First-principles data

| crystal | space group | functional | remark | excess enthalpy over a mechanical mixture of Cmmm Mg₃ZnO₄ and Cmmm Sn₃ZnO₄ [meV per atom] |
|---|---|---|---|---|
| MgSn2ZnO4 | Cmmm | DFT (PBE) | doubtful: it includes the strain energy of another functional's geometry | 155.4 |